First-principles data

We ran HSE06 (partly with r2SCAN force constants) + T-matrix and Boltzmann transport on La on Si's site in 3C-SiC (F-43m) (neutral, 1 unpaired electron, 1e20 defects/cm³) (remark: the same calculation in r2SCAN missed its lab check; leaves out scattering by the defect's spin or reorientation; from a small supercell, whose images affect the defect strongly) and found that its mean phonon relaxation rate due to defect scattering at 2 THz is 22 ns⁻¹, its mean phonon relaxation rate due to defect scattering at 3 THz is 140 ns⁻¹, its mean phonon relaxation rate due to defect scattering at 4 THz is 150 ns⁻¹, its mean phonon relaxation rate due to defect scattering at 6 THz is 67 ns⁻¹, its mean phonon relaxation rate due to defect scattering at 8 THz is 110 ns⁻¹ and its mean phonon relaxation rate due to defect scattering at 12 THz is 90 ns⁻¹.
When Y substituting for Sn (YSn) in tetragonal rutile SnO2 (charge -1, no free-carrier scattering, 1e20 defects/cm³) is calculated with r2SCAN + T-matrix and Boltzmann transport (remark: this method missed its lab check on dopants that give free carriers; the defect's scattering is probably a little low), the mean phonon relaxation rate due to defect scattering at 1.5 THz is 0.51 ns⁻¹, the mean phonon relaxation rate due to defect scattering at 2 THz is 3.8 ns⁻¹, the mean phonon relaxation rate due to defect scattering at 3 THz is 39 ns⁻¹, the mean phonon relaxation rate due to defect scattering at 4 THz is 31 ns⁻¹, the mean phonon relaxation rate due to defect scattering at 6 THz is 51 ns⁻¹ and the mean phonon relaxation rate due to defect scattering at 8 THz is 55 ns⁻¹.
When Nb substituting for Zn (NbZn) in ZnInGaO4 (R3m, no. 160) (ordered model, charge +3, no free-carrier scattering, 1e20 defects/cm³) is calculated with HSE06 (partly with r2SCAN force constants) + T-matrix and Boltzmann transport (remark: the same calculation in r2SCAN missed its lab check on dopants that give free carriers; the defect's scattering is probably a little low; the real, disordered material conducts heat much less well), the mean phonon relaxation rate due to defect scattering at 0.5 THz is 0.11 ns⁻¹, the mean phonon relaxation rate due to defect scattering at 1 THz is 2.1 ns⁻¹, the mean phonon relaxation rate due to defect scattering at 1.5 THz is 19 ns⁻¹, the mean phonon relaxation rate due to defect scattering at 2 THz is 190 ns⁻¹, the mean phonon relaxation rate due to defect scattering at 3 THz is 83 ns⁻¹ and the mean phonon relaxation rate due to defect scattering at 4 THz is 86 ns⁻¹.
We ran PBEsol (partly with r2SCAN force constants) + T-matrix and Boltzmann transport on C substituting for Sb (CSb) in zincblende GaSb (F-43m, no. 216) (charge -1, no free-carrier scattering, 1e20 defects/cm³) (remark: the same calculation in r2SCAN missed its lab check on dopants that give free carriers; the defect's scattering is probably a little low; the host's gap nearly or wholly closes in this functional) and found that its mean phonon relaxation rate due to defect scattering at 0.5 THz is 0.076 ns⁻¹, its mean phonon relaxation rate due to defect scattering at 1 THz is 2.0 ns⁻¹, its mean phonon relaxation rate due to defect scattering at 1.5 THz is 35 ns⁻¹, its mean phonon relaxation rate due to defect scattering at 2 THz is 97 ns⁻¹ and its mean phonon relaxation rate due to defect scattering at 3 THz is 62 ns⁻¹.